Simulation summary

* a-SiO<sub>2</sub> with 4.1 Si-CH<sub>3</sub> groups/nm², etch step (*O)3Si(CH3) + HF(g) → (*O)2SiF(CH3) + *OH (HF breaking the Si-O back bond), at the Si that starts bonded to O at 1.61, O at 1.64, O at 1.66 and C at 1.84 Å, whose 1.66 Å bond breaks, 1.45 nm² cell: HSE06-D3(BJ)//r2SCAN+rVV10 with a ωB97M-V cluster correction (remark: r2SCAN+rVV10 missed its lab check on barriers; may include the release of crowding strain; one patch of a glass that a learned potential made; one site of one small amorphous model) activation energy from the adsorbed state 1.29 eV, transition-state energy minus the sum of the isolated reactant energies 0.91 eV, E<sub>a</sub> (reverse) 2.48 eV
* AlN (000-1) surface, 2×2, Al adatoms, otherwise adsorbate-free, reaction In(CH3)3(g) → In(CH3)2* + CH3* (dissociative adsorption; In(CH3)2 goes to the N rest atom and CH3 to the Al adatom) at an adatom and the nearest rest atom (bare Al and bare N), 1.00 nm² cell: r2SCAN+rVV10 (remark: this method missed its lab check on barriers; a lower path may exist; no saddle was found) activation energy from the start of the reaction path 0.00 eV
* Si(100)-(2×1):H with one H per dimer atom, reaction Si-H* + Hf(MeCp)2Me(OMe) → Si-Me* + HfH(MeCp)2(OMe) (Hf(MeCp)2Me(OMe) = methoxo(methyl)bis(methylcyclopentadienyl)hafnium), 1.18 nm² cell: r2SCAN+rVV10 (remark: this method missed its lab check on barriers) activation barrier from the adsorbed state 1.41 eV, transition-state level, with the zero of energy at the separated reactants 0.74 eV
* clean (2×1)-reconstructed Si<sub>0.5</sub>Ge<sub>0.5</sub>(001) under −2.0% epitaxial strain, matched to Si, reaction BH3(g) → BH2* + H* (dissociative adsorption) at the two atoms of one dimer (bare Ge and bare Ge), 2.36 nm² cell: rev-vdW-DF2//r2SCAN+rVV10 (remark: r2SCAN+rVV10 missed its lab check on barriers; one random arrangement of the alloy) activation energy from the adsorbed state 0.19 eV, ΔE‡ measured from the infinitely separated reactants -1.00 eV, energy barrier of the reverse step 0.14 eV
* β-phase Si<sub>3</sub>N<sub>4</sub>(0001) with surface group densities of 6.0 nm⁻² (NH<sub>2</sub>) and 6.0 nm⁻² (NH), reaction N-H* + CoCp2 → N-Co(C5H5)* + CpH (first ligand exchange), 1.50 nm² cell: HSE06-D3(BJ)//r2SCAN+rVV10 with a ωB97M-V cluster correction (remark: r2SCAN+rVV10 missed its lab check on barriers; a spin crossing wasn't calculated; its electronic state is in doubt) activation energy from the adsorbed state 2.24 eV, ΔE‡ measured from the infinitely separated reactants 1.68 eV, reverse activation energy from the adsorbed products 0.43 eV, max(E<sub>j</sub> − E<sub>i</sub>) over all states i and later states j of the reaction path, including the desorbed state 2.24 eV
* bare (100) face of TiN, reaction [C6H6N]* + Zr(NMe2)4 → NMe2* + [C6H6N]Zr(NMe2)3 (Zr(NMe2)4 = tetrakis(dimethylamido)zirconium) at a full inhibitor layer of aniline (bound by aniline → C6H6N* + ½ H2; 4.5 per nm²), 1.78 nm² cell: optB88-vdW//r2SCAN+rVV10 (remark: not checked against measurements; from a constrained structure, not a true saddle; its electronic state is in doubt) activation barrier from the adsorbed state 4.29 eV
* fluorinated alpha-Al<sub>2</sub>O<sub>3</sub>(0001), 15.3 F/nm², ligand transfer F* + HBr → Br* + HF, which hands Br to a top Al atom (originally bonded to 3 O and 3 F), 1.37 nm² cell: rev-vdW-DF2//r2SCAN+rVV10 (remark: r2SCAN+rVV10 missed its lab check on barriers; a lower path may exist) activation energy from the adsorbed state 3.42 eV, relative energy of the transition state, with the separated reactants as zero 3.29 eV, E<sub>TS</sub> − E<sub>intermediate</sub> for the reverse step 2.02 eV, largest cumulative energy rise from any state to a later one on the reaction and desorption pathway 3.42 eV
* hydroxylated (-111) surface of monoclinic HfO<sub>2</sub>, bearing 2.3 terminal and 2.3 bridging OH groups per square nanometre, reaction O-H* + O-HfBr3* → (O)2HfBr2* + HBr (later ligand exchange; following O-H* + HfBr4 → O-HfBr3* + HBr; the grafted Hf is bonded to two O and one OH of the surface), 1.31 nm² cell: ωB97M-V//r2SCAN+rVV10 (remark: r2SCAN+rVV10 missed its lab check on barriers; a lower path may exist; other bonds change too; the saddle may be that of another motion) forward activation energy 2.13 eV, reverse activation energy from the adsorbed products -0.03 eV, max(E<sub>j</sub> − E<sub>i</sub>) over all states i and later states j of the reaction path, including the desorbed state 2.68 eV